| formula | symmetry | system | theory | remark | spin density integrated over the atom's Voronoi cell [electrons] |
|---|---|---|---|---|---|
| polar orthorhombic hafnium oxide | #29 | Mg-Mg pair (Mg_Hf–Mg_Hf), charge -1, spin 1/2, about C1 symmetry, nucleus: Hf with 7 O at 2.06 to 2.28 Å, 4.14 Å from the atom with the most spin | PBEsol on HSE06 geometries | this charge is never the stable one; the electron may be partly the host's own | 0.001 |